Task: estimate the r²SCAN+rVV10 result for a short-circuited capacitor of tetragonal P4mm KNbO3(001) with Ni-terminated NiAl(001) electrodes (film 16 cation planes thick, bottom/top terminal layers NbO2/KO, CsCl-type NiAl electrodes adopting the film's in-plane lattice parameter, abrupt, single-domain, polarization directed toward the upper interface, layer count begins at the interface the polarization points away from) (remark: not checked against measurements).
Answer: LDOS at EF (cation plane 7) 0.0092 per eV per cation, LDOS at EF (cation plane 8) 0.00019 per eV per cation, LDOS at EF (cation plane 9) 0.014 per eV per cation, LDOS at EF (cation plane 10) 0.00028 per eV per cation, LDOS at EF (cation plane 11) 0.020 per eV per cation and LDOS at EF (cation plane 12) 0.00040 per eV per cation

Task: estimate the HSE06 result for the Cr_Ti defect in anatase (titania) (charge +1, spin 1/2, about Cs symmetry, nucleus: Ti with 6 O at 1.87 to 2.02 Å, 3.0 Å from the atom with the most spin, mean of 2 alike) (remark: hardly checked against measurements for such a metal).
Answer: ⁴⁷Ti principal hyperfine coupling constant (smallest in magnitude) -5.88 MHz, ⁴⁷Ti principal hyperfine coupling constant (intermediate in magnitude) -6.32 MHz, largest-magnitude principal value of the ⁴⁷Ti hyperfine tensor -7.87 MHz and core contribution to A_iso(⁴⁷Ti) 0.29 MHz

Q: What does RPBE//r²SCAN+rVV10 give for the ligand transfer F* + AlCl(CH3)2 → Cl* + AlF(CH3)2, which hands Cl to a top Zr atom (originally bonded to 5 F and 3 O; already with 1 Cl in place of as many F) on fluorinated (-111) facet of m-ZrO2 carrying 18.0 F per square nanometre (1.33 nm² slab cell) (remark: r2SCAN+rVV10 missed its lab check on barriers; a lower path may exist; the starting surface has a lower form; the surface is metastable, as it has a lower form)?
A: The reaction barrier with respect to the adsorbed reactant is 0.97 eV, the TS energy relative to separated reactants is 0.93 eV and the backward barrier from the adsorbed product state is 0.30 eV.

Task: estimate the ωB97M-V/SMD//B3LYP-D4 result for the Si–O cleavage reaction Si(OSiH3)(CH3)2–OSiH3 + 2 HF in water (cluster model of low-k OSG) (adduct-free direct pathway, 1 M etchant as a preformed complex, 3 added explicit waters) (remark: this method missed its lab check).
Answer: in vacuo electronic energy contribution to the free energy of activation at 25 °C 58.9 kJ mol⁻¹, implicit solvation contribution to the free energy barrier at 25 °C -42.5 kJ mol⁻¹, zero-point energy contribution to the Gibbs free energy of activation at 25 °C 1.1 kJ mol⁻¹, thermal enthalpy part of the Gibbs energy barrier at 25 °C -2.0 kJ mol⁻¹ and entropy term (-TΔS) of the free energy barrier at 25 °C 61.8 kJ mol⁻¹